Calculated properties

Formula  Symmetry  Case  Theory  Result
hexagonal Ni6Ge2B  P-62m  (10-11)-oriented surface, spin-unpolarized  r2SCAN  vacuum work function 4.68 eV
orthorhombic VO(AsO4)  Pnma  (001)-oriented surface  r2SCAN+rVV10  semi-local DFT electron affinity (EA) 5.74 eV; semi-local DFT ionization potential (IP) 8.01 eV
ThBPO3N2  P21/c  -  r2SCAN  density 6.48 g cm⁻³; E_hull (compound itself excluded from the hull) 115 meV atom⁻¹; cohesive energy of the solid 6.53 eV per atom
triclinic KB2C4N  P1  -  r2SCAN+rVV10  cell volume per atom 12.8 Å³ per atom
monoclinic Hf3In2N2  C2/m  -  r2SCAN  cell volume per atom 16.4 Å³ per atom
Be2AuAlTe4  I-42m  -  HSE06+D3  calculated minimum direct energy gap 2.53 eV; calculated fundamental gap including spin–orbit effects 1.69 eV; density 6.31 g cm⁻³; E_hull (compound itself excluded from the hull) 47 meV atom⁻¹
trigonal CsLuAu2Sb2  P-3m1  -  r2SCAN  shear modulus 18 GPa; Young's modulus E 49 GPa
orthorhombic Ru2Nb3O10  Pna2_1  -  r2SCAN  formation enthalpy -2.31 eV per atom